monoclinic HfO2 (P21/c), Os on Hf's site, net spin 1 μB at charge +3 and 2 μB at charge +2 by HSE06 + one-dimensional multiphonon theory (remark: the host also self-traps holes; the repulsion is overstated; such values missed their lab check badly, and real capture can be far faster) -> hole capture cross section by direct multiphonon emission at 300 K for the defect in charge state +2 1.3e-23 cm², hole capture cross section by direct multiphonon emission at 450 K for the defect in charge state +2 7.6e-23 cm², C_p (300 K, direct multiphonon capture, defect charge q = +2 before capture) 8.3e-17 cm³/s, activation energy of the hole capture cross section near 300 K for charge state +2 0.13 eV
hexagonal GaN, V_{Ga}, total magnetic moment 1 μB for q = -2 and 0 μB for q = -3 by HISS + one-dimensional multiphonon theory with HSE06 coupling (remark: such values missed their lab check badly, and real capture can be far faster) -> σ_n(T = 300 K) for direct multiphonon capture of an electron at a defect of charge -2 2.4e-21 cm²
Si-I, Geᵢ, total magnetic moment 1 μB for q = +1 and 0 μB for q = 0, metastable configuration at q = 0 by r2SCAN + one-dimensional multiphonon theory with HSE06 coupling (remark: one charge is never the lowest (negative U); one vibration describes it poorly; from an extrapolated curve; such values missed their lab check badly, and real capture can be far faster) -> hole capture cross section by direct multiphonon emission at 300 K for the defect in charge state 0 1.3e-16 cm²
β-Si₃N₄ (P6₃/m), S_{N}, N sublattice position coordinated by 3 Si atoms, mean separation 1.74 Å, total spin magnetization 0 μB (charge state -1), 1 μB (charge state -2), metastable state of the -1 defect by DD-r2SCAN + one-dimensional multiphonon theory with HSE06 coupling (remark: it has rearranged away from the named sites; one charge is never the lowest (negative U); from an extrapolated curve; such values missed their lab check badly, and real capture can be far faster) -> σ_n(T = 300 K) for direct multiphonon capture of an electron at a defect of charge -1 1.5e-18 cm²
4H-SiC, Feᵢ, total magnetic moment 0 μB for q = +2 and 1 μB for q = +1, metastable configuration at q = +1 by HISS + one-dimensional multiphonon theory with HSE06 coupling (remark: a lower electronic state was found; such values missed their lab check badly, and real capture can be far faster) -> hole capture cross section by direct multiphonon emission at 300 K for the defect in charge state +1 1.7e-21 cm²